| formula | theory | remark | SD over sites of the lowest one-hop proton transfer barrier to another O, charge state +1 [eV] |
|---|---|---|---|
| interstitial hydrogen in amorphous InGaZnO$_4$ quenched at 3 K/ps | HSE06 | a learned potential made the glass; not checked against measurements | 0.22 |
| a-In-Zn-O (In:Zn = 5:1) containing an H_i defect | HSE06 (relaxed in HSE06) | a learned potential made the glass; not checked against measurements | 0.28 |